band alignment (HSE06, as a correction to r²SCAN+rVV10) predicts that the (10-1) NaK<sub>2</sub>BP<sub>2</sub> surface (space group C2/m) (remark: about 0.6 eV less on a face of like energy) has an OER driving force of photogenerated holes at pH 7 from HSE06 of -1.75 eV and a lower of the HER and OER driving forces at pH 7 for the most stable facet (HSE06) of -1.75 eV.

band alignment (HSE06, as a correction to r²SCAN+rVV10) predicts that the (001) CdBaS<sub>2</sub> surface (space group Pnma) (remark: about 1.6 eV less on a face of like energy) has an OER driving force of photogenerated holes at pH 7 from HSE06 of 1.20 eV.